Calculated properties

Task: estimate the r2SCAN result for LaAg2TeO6 in P2_1/c.
Answer: mean atoms-in-molecules (AIM) charge on Ag 0.81 e, mean atoms-in-molecules (AIM) charge on La 2.22 e, mean atoms-in-molecules (AIM) charge on Te 3.41 e and mean atoms-in-molecules (AIM) charge on O -1.21 e

Task: estimate the r2SCAN result for Sc3Cu7Zn2 in R-3m.
Answer: mean atoms-in-molecules (AIM) charge on Sc 1.55 e, mean atoms-in-molecules (AIM) charge on Cu -0.61 e and mean atoms-in-molecules (AIM) charge on Zn -0.21 e

Q: What does r2SCAN give for Nb4VW5 in P4/mmm?
A: The mean atoms-in-molecules (AIM) charge on Nb is 0.67 e, the mean atoms-in-molecules (AIM) charge on V is 0.76 e and the mean atoms-in-molecules (AIM) charge on W is -0.69 e.

Task: estimate the r2SCAN result for Sc2Ni12Ge7 in P-6.
Answer: mean atoms-in-molecules (AIM) charge on Sc 1.62 e, mean atoms-in-molecules (AIM) charge on Ni -0.16 e and mean atoms-in-molecules (AIM) charge on Ge -0.18 e

Q: What does r2SCAN give for HfTcFeSb in F-43m?
A: The mean atoms-in-molecules (AIM) charge on Hf is 1.44 e, the mean atoms-in-molecules (AIM) charge on Tc is -0.88 e, the mean atoms-in-molecules (AIM) charge on Fe is -0.38 e and the mean atoms-in-molecules (AIM) charge on Sb is -0.18 e.

Task: estimate the r2SCAN result for VIrPd2 in Amm2.
Answer: mean atoms-in-molecules (AIM) charge on V 1.34 e, mean atoms-in-molecules (AIM) charge on Ir -0.63 e and mean atoms-in-molecules (AIM) charge on Pd -0.35 e

Task: estimate the r2SCAN result for CaSc5Zn6 in Immm.
Answer: mean atoms-in-molecules (AIM) charge on Ca 1.27 e, mean atoms-in-molecules (AIM) charge on Sc 1.44 e and mean atoms-in-molecules (AIM) charge on Zn -1.41 e

Q: What does r2SCAN give for YFe2B2C in I4/mmm?
A: The mean atoms-in-molecules (AIM) charge on Y is 1.86 e, the mean atoms-in-molecules (AIM) charge on Fe is 0.21 e, the mean atoms-in-molecules (AIM) charge on B is 0.17 e and the mean atoms-in-molecules (AIM) charge on C is -2.62 e.

Task: estimate the r2SCAN result for CeSmN2 in R-3m.
Answer: mean atoms-in-molecules (AIM) charge on Ce 1.82 e, mean atoms-in-molecules (AIM) charge on Sm 1.78 e and mean atoms-in-molecules (AIM) charge on N -1.80 e

Q: What does r2SCAN give for RhPtZn4Ge2 in P-6m2?
A: The mean atoms-in-molecules (AIM) charge on Rh is -0.93 e, the mean atoms-in-molecules (AIM) charge on Pt is -1.28 e, the mean atoms-in-molecules (AIM) charge on Zn is 0.44 e and the mean atoms-in-molecules (AIM) charge on Ge is 0.23 e.

Q: What does r2SCAN+rVV10 give for SrCuBr3 in Pna2_1?
A: The mean atoms-in-molecules (AIM) charge on Sr is 1.60 e, the mean atoms-in-molecules (AIM) charge on Cu is 0.49 e and the mean atoms-in-molecules (AIM) charge on Br is -0.70 e.

Q: What does r2SCAN give for CuVO3 in Cm?
A: The mean atoms-in-molecules (AIM) charge on Cu is 0.96 e, the mean atoms-in-molecules (AIM) charge on V is 2.18 e and the mean atoms-in-molecules (AIM) charge on O is -1.05 e.